In experiments on InSb (zincblende, F-43m), the density is 5.8 g/cm³ (300 K) and the cohesive energy is 538 kJ/mol (heat of atomization at 298 K, from thermochemical data).
Task: estimate the r²SCAN+rVV10 result for wurtzite InSb (space group P63mc).
Answer: mass per unit volume 5.67 g/cm³, formation energy with respect to competing phases 9 meV per atom and E<sub>coh</sub> 2.91 eV/atom

Task: estimate the DFT (r2SCAN) result for a (210)-oriented HoPdSn surface (space group Pnma).
Answer: surface energy γ 1.2 J/m²